DFT results

DD-PBE0 on HSE06 geometries run on AlN (aluminium nitride), palladium substitutional on aluminum, charge +2, spin 1/2, about Cs symmetry, nucleus: Al with 4 N at 1.86 to 1.90 Å, 3.21 Å from the atom with the most spin, mean of 2 alike finished: e²qQ/h of ²⁷Al = 5.51 MHz, Voronoi atomic spin population ρ = 0.008 electrons
HSE06 run on theta-aluminium oxide, nitrogen–hafnium complex (N(O)–Hf(Al)), charge -1, spin 1/2, on the Al site with 6 O at a mean 1.93 Å and the O site with 4 Al at a mean 1.93 Å, about Cs symmetry, nucleus: Al with 6 O at 1.80 to 1.97 Å, 3.06 Å from the atom with the most spin, mean of 2 alike finished: e²qQ/h of ²⁷Al = -4.84 MHz, asymmetry of the EFG tensor = 0.76, Voronoi atomic spin population ρ = 0.010 electrons, net s-electron spin within the atom's projector augmented-wave sphere = 0.006 electrons, p-projected spin magnetization within the atom's PAW sphere = 0.003 electrons, d contribution to the site's PAW-sphere spin magnetisation = 0.002 electrons